Simulation summary

transgranular (lattice) diffusion of S in fcc Cu by RPBE (remark: the same calculation in r2SCAN missed its lab check) -> relative energy of substitutional S, referenced to the most stable S state there 0.00 eV, relative energy of the substitutional S–vacancy pair on Cu sites, referenced to the most stable S state there 0.64 eV
B on N's site beside a vacancy of N in free-standing monolayer h-BN by r²SCAN+rVV10 (remark: such values missed their lab check) -> (+/0) level relative to the valence band maximum 0.61 eV, defect level ε(+1/0) with respect to the vacuum level -5.43 eV, acceptor ionization energy (0/-) 3.49 eV, defect level ε(0/-1) with respect to the vacuum level -2.55 eV
NH3* → NH2* + H* on Ir(111) at a MeCp precoverage of 1.2 nm⁻², 1.61 nm² cell by harmonic transition-state theory on RPBE//rev-vdW-DF2 -> log10 of the forward rate constant in s⁻¹ at 200 °C 0.9, log10 of the forward rate constant in s⁻¹ at 300 °C 2.9, log10 of the forward rate constant in s⁻¹ at 400 °C 4.4, log10 k_b (s⁻¹ per site, unit coverages) at 300 °C 7.3
amorphous multicomponent oxide with In, Ga and Zn cations in a mole ratio of 4:1:1, O atom (bonded to 2 In and 2 Zn; 3.39 Å from the defect) at interstitial H (charge -1; as H on metal; nearest metals Zn at 1.7 Å, In at 2.1 Å, Ga at 2.2 Å, In at 3.2 Å and In at 3.7 Å) by LAK on r²SCAN geometries (remark: such values missed their lab check; a learned potential made the glass; usually not the lowest form at this charge; includes a lasting rearrangement of the glass) -> ¹⁷O NMR quadrupolar coupling parameter C_Q -1.17 MHz